Calculated properties

With hybrid DFT (HSE06), we obtain for Co₈Pd [I4/mmm] (remark: doubtful: the cell isn't fully relaxed) a magnetic moment of 1.79 μB per atom.